triclinic TaIBr4 in P-1, triclinic; HSEsol; theoretical smallest direct gap 2.59 eV; crystal density 4.95 g/cm^3; energy relative to competing phases 5 meV atom⁻¹
monoclinic Ba2Sn3O8 in C2/m, monoclinic; PBE0; theoretical smallest direct gap 5.17 eV; theoretical band gap including spin-orbit coupling 4.64 eV; crystal density 6.01 g/cm^3; energy relative to competing phases 19 meV atom⁻¹
monoclinic AuAsS in P2_1, monoclinic, non-spin-polarized; HSE06+D3; theoretical smallest direct gap 1.18 eV; crystal density 7.91 g/cm^3
ZnZrN2 in Pna21; HSE06; theoretical smallest direct gap 4.04 eV; theoretical band gap including spin-orbit coupling 3.74 eV
MgHgTeSe in R3m; HSE06; theoretical smallest direct gap 1.04 eV
α-bismuth tetratitanate; r2SCANh; theoretical smallest direct gap 3.73 eV; theoretical band gap including spin-orbit coupling 3.39 eV; crystal density 6.29 g/cm^3; energy relative to competing phases -6 meV atom⁻¹ [experiment: optical gap 3.24 eV (monoclinic, powder, UV-Vis diffuse reflectance), density 6.1 g/cm³ (single crystal, pycnometric)]
tetragonal Zn2SiO4 (zinc silicate) in I-42d, tetragonal; r2SCANh; theoretical smallest direct gap 4.48 eV; crystal density 4.70 g/cm^3; energy relative to competing phases 17 meV atom⁻¹ [experiment: Zn2SiO4 (willemite, R-3): band gap 5.4 eV, density 3.9 g/cm³]
orthorhombic perovskite calcium zirconium sulfide; HSE06; theoretical smallest direct gap 2.02 eV; theoretical band gap including spin-orbit coupling 2.00 eV